Task: estimate the HSE06 ΔSCF on r²SCAN+rVV10 geometries result for a surface Zr atom (bonded to 6 O, and to N of the adsorbate; 1.6 Å below the adsorbate-free surface's top heavy atom) beside intact adsorbed SiH2(NHtBu)2 on hydroxylated monoclinic ZrO2 (-111) facet with 4.5 μ-OH groups per nm² (adsorbed at an areal density of 0.75/nm²) (remark: its lab check passed, but had no case like this; its calibration, in a metal, may not carry over; a bond of the surface opens; less sure for a transition metal in a compound).
Answer: core-level Zr 3d5/2 binding energy (from the vacuum level of the adsorbate-free surface, calibrated to one measured line) 185.94 eV